DFT results

[WC] La4MgN4Zn in No. 65 (remark: doubtful: the cell and its end members may not have kept one structure): energy of mixing ΔE_mix (reference states: MgLa2N2 and ZnLa2N2, both in space group I4/mmm) = 11.10 meV atom⁻¹